First-principles data

With PET-MAD-S 1.6 (machine-learned potential), we obtain for HfTi2C (space group Cmmm) a G<sub>VRH</sub> of 90.69 GPa, a Hill-averaged Young's modulus of 223.2 GPa, a ν (Hill average) of 0.230, a polycrystalline longitudinal elastic wave velocity v<sub>l</sub> of 5.773 km s⁻¹, a S-wave velocity of the polycrystalline material of 3.417 km s⁻¹ and a θ<sub>D</sub>^el of 453.9 K. With MACE-MPA-0 (machine-learned potential), we obtain for Y<sub>5</sub>ScAs<sub>3</sub>Te<sub>3</sub> (space group Cm, monoclinic) a G<sub>VRH</sub> of 40.70 GPa, a Hill-averaged Young's modulus of 101.5 GPa, a Γ-point frequency of the computational cell's topmost phonon branch of 199.9 cm⁻¹, a ΔE<sub>mix</sub> vs. R-3m Sc<sub>2</sub>AsTe and R-3m Y<sub>2</sub>AsTe of 9.725 meV atom⁻¹, a ν (Hill average) of 0.247 and a polycrystalline longitudinal elastic wave velocity v<sub>l</sub> of 4.588 km s⁻¹. Calculations on ordered Cs<sub>0.5</sub>Rb<sub>0.5</sub>Cd<sub>4</sub>P<sub>2</sub>Bi (space group C2/m, monoclinic) with PET-OMAD-S (machine-learned potential) yield a G<sub>VRH</sub> of 17.31 GPa, a Hill-averaged Young's modulus of 44.96 GPa, a Γ-point frequency of the computational cell's topmost phonon branch of 280.1 cm⁻¹, a ΔE<sub>mix</sub> vs. R-3m RbCd<sub>4</sub>P<sub>2</sub>Bi and R-3m CsCd<sub>4</sub>P<sub>2</sub>Bi of 1.376 meV atom⁻¹, a ν (Hill average) of 0.299 and a polycrystalline longitudinal elastic wave velocity v<sub>l</sub> of 3.118 km s⁻¹. With PET-OMat-S (machine-learned potential), we obtain for PdNi4 (space group I4/mmm) a G<sub>VRH</sub> of 79.72 GPa, a Hill-averaged Young's modulus of 210.2 GPa, a c<sub>11</sub> of 311.7 GPa, a c<sub>12</sub> of 108.2 GPa, a c<sub>13</sub> of 165.4 GPa and a c<sub>33</sub> of 238.5 GPa. Calculations on Sc<sub>4</sub>Mo<sub>4</sub>B<sub>3</sub>C<sub>3</sub> (space group P-1, triclinic) with PET-OMAD-S (machine-learned potential) yield a G<sub>VRH</sub> of 96.92 GPa, a Hill-averaged Young's modulus of 237.3 GPa, a Γ-point frequency of the computational cell's topmost phonon branch of 666.0 cm⁻¹, a ΔE<sub>mix</sub> vs. C2/m Sc<sub>2</sub>Mo<sub>2</sub>C<sub>3</sub> and C2/m Sc<sub>2</sub>Mo<sub>2</sub>B<sub>3</sub> of 10.13 meV atom⁻¹, a ν (Hill average) of 0.224 and a polycrystalline longitudinal elastic wave velocity v<sub>l</sub> of 6.932 km s⁻¹. Calculations on PtPd<sub>2</sub>Al (space group I4/mcm, tetragonal) with EAM (force field) (remark: doubtful) yield a G<sub>VRH</sub> of 54.36 GPa, a Hill-averaged Young's modulus of 149.6 GPa, a c<sub>11</sub> of 245.6 GPa, a c<sub>12</sub> of 175.9 GPa, a c<sub>13</sub> of 179.1 GPa and a c<sub>33</sub> of 254.7 GPa. Calculations on CaLa<sub>2</sub>P (space group R-3m, rhombohedral) with PET-OMat-S (machine-learned potential) yield a G<sub>VRH</sub> of 12.04 GPa, a Hill-averaged Young's modulus of 30.76 GPa, a c<sub>11</sub> of 51.75 GPa, a c<sub>12</sub> of 11.95 GPa, a c<sub>13</sub> of 12.05 GPa and a c<sub>33</sub> of 34.89 GPa. With DFT (PBEsol), we obtain for Y<sub>4</sub>ScAlO<sub>9</sub> (space group P2<sub>1</sub>/c, monoclinic) a G<sub>VRH</sub> of 56.87 GPa, a Hill-averaged Young's modulus of 148.0 GPa, a Γ-point frequency of the computational cell's topmost phonon branch of 821.9 cm⁻¹, a ΔE<sub>mix</sub> vs. P21/c Y<sub>4</sub>Al<sub>2</sub>O<sub>9</sub> and P21/c Y<sub>4</sub>Sc<sub>2</sub>O<sub>9</sub> of 17.34 meV atom⁻¹, a ν (Hill average) of 0.301 and a polycrystalline longitudinal elastic wave velocity v<sub>l</sub> of 6.635 km s⁻¹. With DFT (PBEsol), we obtain for CuNiZn<sub>2</sub>Si (space group P2/m, monoclinic) a G<sub>VRH</sub> of 71.68 GPa, a Hill-averaged Young's modulus of 183.1 GPa, a Γ-point frequency of the computational cell's topmost phonon branch of 390.7 cm⁻¹, a ν (Hill average) of 0.278, a polycrystalline longitudinal elastic wave velocity v<sub>l</sub> of 5.726 km s⁻¹ and a S-wave velocity of the polycrystalline material of 3.178 km s⁻¹. With SevenNet-l3i5 (machine-learned potential), we obtain for AgAuAl<sub>2</sub>O<sub>4</sub> (space group C2/m, monoclinic) a G<sub>VRH</sub> of 62.12 GPa, a Hill-averaged Young's modulus of 165.2 GPa, a Γ-point frequency of the computational cell's topmost phonon branch of 670.7 cm⁻¹, a ΔE<sub>mix</sub> vs. P63/mmc AgAlO<sub>2</sub> and P63/mmc AuAlO<sub>2</sub> of -11.43 meV atom⁻¹, a ν (Hill average) of 0.330 and a polycrystalline longitudinal elastic wave velocity v<sub>l</sub> of 5.668 km s⁻¹. With MACE-MPA-0 (machine-learned potential), we obtain for Zr<sub>6</sub>C<sub>5</sub>O (space group C2/m, monoclinic) a G<sub>VRH</sub> of 163.1 GPa, a Hill-averaged Young's modulus of 402.2 GPa, a ν (Hill average) of 0.233, a polycrystalline longitudinal elastic wave velocity v<sub>l</sub> of 8.429 km s⁻¹, a S-wave velocity of the polycrystalline material of 4.972 km s⁻¹ and a θ<sub>D</sub>^el of 696.2 K. With DFT (PBEsol), we obtain for Ba<sub>3</sub>ZnNi<sub>2</sub>O<sub>6</sub> (space group C2, monoclinic) a G<sub>VRH</sub> of 32.41 GPa, a Hill-averaged Young's modulus of 87.24 GPa, a Γ-point frequency of the computational cell's topmost phonon branch of 601.3 cm⁻¹, a maximum atom-resolved spin moment of 1.358 μB, a ΔE<sub>mix</sub> vs. P3121 BaZnO<sub>2</sub> and P3121 BaNiO<sub>2</sub> of 18.62 meV atom⁻¹ and a ν (Hill average) of 0.346. Calculations on AlIn<sub>2</sub>N<sub>2</sub>P (space group Imm2, orthorhombic) with DFT (PBEsol) yield a G<sub>VRH</sub> of 51.77 GPa, a Hill-averaged Young's modulus of 135.4 GPa, a ν (Hill average) of 0.307, a polycrystalline longitudinal elastic wave velocity v<sub>l</sub> of 5.934 km s⁻¹, a S-wave velocity of the polycrystalline material of 3.130 km s⁻¹ and a θ<sub>D</sub>^el of 409.0 K. With PET-MAD-S 1.6+D3(BJ) (machine-learned potential), we obtain for Al5InGa2Te2Se6 (space group Pm) a G<sub>VRH</sub> of 18.80 GPa, a Hill-averaged Young's modulus of 46.79 GPa, a Γ-point frequency of the computational cell's topmost phonon branch of 437.6 cm⁻¹, a ΔE<sub>mix</sub> vs. R3m In<sub>3</sub>GaTeSe<sub>3</sub> and R3m Al<sub>3</sub>GaTeSe<sub>3</sub> of -1.031 meV atom⁻¹ and a ν (Hill average) of 0.244. With PET-OMAD-S (machine-learned potential), we obtain for In<sub>3</sub>Al<sub>3</sub>P<sub>2</sub>As<sub>4</sub> (space group C222, orthorhombic) a G<sub>VRH</sub> of 30.52 GPa, a Hill-averaged Young's modulus of 79.04 GPa, a ν (Hill average) of 0.295 and an empirically predicted hardness H<sub>V</sub> of 4.608 GPa. With MACE-MPA-0 (machine-learned potential), we obtain for Mg2ZnNiO4 (space group Cmmm) (remark: not the ground state) a G<sub>VRH</sub> of 95.74 GPa, a Hill-averaged Young's modulus of 241.0 GPa, a Γ-point frequency of the computational cell's topmost phonon branch of 525.1 cm⁻¹, a ΔE<sub>mix</sub> vs. Cmmm Mg<sub>3</sub>NiO<sub>4</sub> and Cmmm Zn<sub>3</sub>NiO<sub>4</sub> of -14.72 meV atom⁻¹, a ν (Hill average) of 0.259 and a polycrystalline longitudinal elastic wave velocity v<sub>l</sub> of 7.650 km s⁻¹.